{"compound": "Ti2SnO6", "space_group": "C222", "system": "in the SnGe2O6 lattice", "method": "PBEsol", "wavenumber of the lowest-lying optical phonon at the Brillouin zone centre (negative if imaginary) [1/cm]": -152.8}